Calculated properties

| Compound | Symmetry | Method | Remark | Result |
|---|---|---|---|---|
| Rb3Li(BF4)4 | Pm | hybrid DFT (HSE06) | - | calculated direct band gap 9.74 eV |
| La2PdSiO6 | P-1 | the learned potential PET-MAD, at its own relaxed structure and not DFT's | - | MLIP-relaxed volume 16.40 Å^3/atom; formation energy from a machine learning potential at its own optimized geometries -2.835 eV per atom; MLIP energy above competing phases (MLIP-relaxed structures) 173 meV per atom |
| YPtAl(11-22) surface | P-6m2 | DFT (r2SCAN) | perhaps lowered by a distortion | surface energy σ 1.27 J m⁻² |
| Fe3Co2Rh | P-3m1 | r²SCAN+rVV10 | - | average volume per atom 12.1 Å^3/atom |
| Sc5C2 | C2/m | DFT (r2SCAN) | - | crystal density 3.15 g/cc; E_compound − E_competing phases 14 meV per atom; cohesive energy of the solid 5.53 eV per atom; N(E_F) 0.69 per eV per atom |
| Sr2IrO5 | P21/c | hybrid DFT (HSE06) | - | ΔH_f -1.84 eV per atom |
| Rb2HgSn(311) surface | Cmcm | DFT (r2SCAN) | perhaps lowered by a distortion | surface energy σ 0.33 J m⁻² |
| Cd5MnO4(OH)7F2 | P3m1 | r²SCAN+rVV10 | - | ΔH_f -1.30 eV per atom |